Task: estimate the r2SCAN meta-GGA result for hexagonal Y3Zr4 (P63/m).
Answer: Y 4d projected DOS at the Fermi level (states/eV per Y atom) 1.01 and Zr 4d projected DOS at the Fermi level (states/eV per Zr atom) 1.14

Task: estimate the r2SCAN meta-GGA result for hexagonal Ni5P2 (P63cm).
Answer: Ni 3d projected DOS at the Fermi level (states/eV per Ni atom) 0.39 and P 3p projected DOS at the Fermi level (states/eV per P atom) 0.22